Computed values

C9H6Cu3O9 in #11 / r2SCAN+rVV10 / compression modulus: 40 GPa
RhAs2 (rhodium arsenide) in #58 / r2SCAN meta-GGA / compression modulus: 144 GPa
Ca4Co2NiC5 (calcium cobalt nickel carbide) in #12 / r2SCAN meta-GGA / compression modulus: 86 GPa
Ca3As4 (calcium arsenide) in #43 / r2SCAN+rVV10 / compression modulus: 49 GPa
NaCl (sodium chloride) / r2SCAN meta-GGA / compression modulus: 28 GPa [experiment: bulk modulus 24.3 GPa]
Y2GaAlC (yttrium gallium aluminum carbide) in #123 / r2SCAN meta-GGA / compression modulus: 98 GPa
Lu7Ni2Te2 in Imm2 / r2SCAN meta-GGA / compression modulus: 69 GPa
YCu3S3 (yttrium copper sulfide) in #148 / r2SCAN meta-GGA / compression modulus: 84 GPa
Sc6Pt5Al intermetallic in #10 / r2SCAN meta-GGA / compression modulus: 128 GPa
Sn2ClF3 in #198 / r2SCAN meta-GGA / compression modulus: 21 GPa
PrIr3B2 (praseodymium iridium boride) in #191 / r2SCAN meta-GGA / compression modulus: 230 GPa
Ca3MgNi8 intermetallic in #160 / r2SCAN meta-GGA / compression modulus: 108 GPa